DFT results

With r²SCAN+rVV10, we obtain for tetragonal ordered AgGa₀.₇₅Al₀.₂₅Te₂ (P4̄, No. 81) a formation energy of -0.33 eV/atom.
Calculations on hexagonal aluminium selenide (P6₁, No. 169) with DFT (r2SCAN) yield a magnetic moment per atom of 0.00 μ_B/atom.
Calculations on monoclinic Bi₃SbS₆ (P2₁/m, No. 11) with r²SCAN+D4 yield a V/N of 26.0 Å³ per atom.
With DFT (r2SCAN), we obtain for Ti8B4C5 (Pmmm) (no spin) a V/N of 10.1 Å³ per atom.
Calculations on monoclinic Sc₂Se₂S (C2/m, No. 12) with r²SCANh yield a formation energy of -2.09 eV/atom.
With DFT (PBEsol), we obtain for tetragonal Nb₅O₄ (I4/m, No. 87) a V/N of 11.5 Å³ per atom.
Calculations on monoclinic Gd₂O₆Se (C2/c, No. 15) with DFT (r2SCAN) yield a magnetic moment per atom of 0.00 μ_B/atom.
Calculations on Ba8Y4Cu12O25 (Pmmm) with DFT (r2SCAN) yield a formation energy of -2.11 eV/atom.
With DFT (r2SCAN), we obtain for Zr3Fe5Co3Al (R3m) a shear modulus of 75 GPa and a modulus of elasticity in tension of 191 GPa.
With DFT (r2SCAN), we obtain for monoclinic Re₅WNb₂N₁₂ (Cm, No. 8) a formation energy of -0.28 eV/atom.
Calculations on the η-Cr₃Ti₃O(100) surface (no spin) with DFT (r2SCAN) yield a surface energy γ of 2.93 J m⁻².
Calculations on tetragonal ZnLa₂O₄ (I4/mmm, No. 139) with hybrid DFT (HSE06) yield a calculated energy gap of 2.12 eV.